Calculated properties

We ran GGA-PBEsol on Al4P2AsSb in Pmm2 (remark: doubtful) and found that its orientationally averaged electronic relative permittivity ε$_{r}$,∞ is 9.775 and its directionally averaged long-wavelength refractive index is 3.127.

When YSc$_{2}$N$_{3}$ in P$\bar{3}$m1 (ε$_{biax}$ = -1.6% in the (0001) plane) is calculated with MACE-MPA-0+D3(BJ) (machine-learned potential) (remark: without LO-TO splitting), the top zone-centre optical mode is 663 1/cm.

We ran GGA-PBEsol on AuCuHg$_{2}$Si$_{2}$ in F222 and found that its electronic density of states near the Fermi level (within about 0.2 eV) is 0.362 states/eV per atom.

Experimentally, unstrained SnO2 (P42/mnm) has a density of 6.95 g/cm³ (298 K). Experimentally, unstrained SnO2 (tetragonal, P42/mnm) has a = 4.738, c = 3.187 Å. When tetragonal rutile SnO$_{2}$ (ε$_{biax}$ = +1% in the (001) plane) is calculated with GGA-PBEsol, the unit-cell parameter a is 4.818 Å, the cell parameter along the c axis is 3.191 Å, the density is 6.755 g/cm³, the mean nearest-neighbour distance is 2.071 Å, the shortest O nearest-neighbour distance is 2.071 Å and the distance from oxygen to the furthest atom in its first coordination sphere is 2.087 Å.

When SnGeTeSe in P1 is calculated with r2SCAN meta-GGA (remark: doubtful: it includes the strain energy of another functional's geometry), the formation energy per atom is -0.2 eV/atom.

When HfTiV$_{2}$Si$_{4}$ in Pmmm is calculated with PET-MAD-S 1.6 (machine-learned potential), the formation energy per atom is -0.3 eV/atom.

When Co$_{2}$NF in P$\bar{4}$m2 (under 5 GPa) is calculated with GGA-PBEsol, the electronic density of states near the Fermi level (within about 0.2 eV) is 0.445 states/eV per atom and the Fermi velocity averaged over the Fermi surface is 1.936 10⁵ m/s.

We ran r2SCAN meta-GGA on Al$_{3}$B$_{5}$N$_{8}$ in Cm (uniaxial strain ε = -1% along [100]) and found that its distance from boron to the furthest atom in its first coordination sphere is 1.693 Å and its average strain perpendicular to the loading direction is 0.211 %.

We ran rev-vdW-DF2 on CdSiPCl in P3m1 and found that its formation energy per atom is 0.0 eV/atom.

When simple cubic Bi in Pm$\bar{3}$m is calculated with PBE+D3(BJ) (remark: doubtful: it includes the strain energy of another functional's geometry), the structural energy difference relative to the C2/m form is 14.50 meV/atom.

We ran GGA-PBE on HfZrWN3 in P3m1 and found that its electronic density of states near the Fermi level (within about 0.2 eV) is 0.443 states/eV per atom.

When In2PSb in R3m is calculated with GGA-PBEsol, the unit-cell parameter a is 4.373 Å, the cell parameter along the c axis is 21.55 Å, the density is 5.336 g/cm³ and the mean nearest-neighbour distance is 2.616 Å.

We ran PET-OMat-S (machine-learned potential) on Al$_{4}$B$_{4}$N$_{7}$As in Pm (remark: doubtful: it includes the strain energy of another functional's geometry) and found that its formation energy per atom is -0.8 eV/atom.

We ran WC on CsFeMo2O8 in P-3m1 and found that its highest spin moment of any atom is 3.954 μ_B.

We ran DFT-LDA on GeZnSe$_{2}$ in P4mm (under 6 GPa) and found that its V/N is 19 Å3/atom.

When ordered TlCl$_{0.5}$I$_{0.5}$ in Amm2 is calculated with MACE-MPA-0 (machine-learned potential) (remark: without LO-TO splitting), the top zone-centre optical mode is 118 1/cm.